## bare (-111) surface of monoclinic HfO2, Hf atom (bonded to 4 N, and to 2 O of the surface) of intact adsorbed Hf(NEtMe)4, at a coverage of 0.76/nm²
PBEsol ΔSCF on r2SCAN+rVV10 geometries results
remark: its lab check passed, but had no case like this; less sure for a transition metal in a compound
core-level Hf 4f7/2 binding-energy shift (relative to the substrate's own line): -0.89 eV